First-principles data

Crystal & Method & Remark & Thermochemical threshold at 0 K [eV] \\
\hline
the gas-phase dissociative electron attachment e⁻ + SiF2(NH3) → SiF(NH3)⁻ (as loosely held pieces) + F & PBE0-D3(BJ)//ωB97X-D3(BJ) & not checked against measurements & 5.93 \\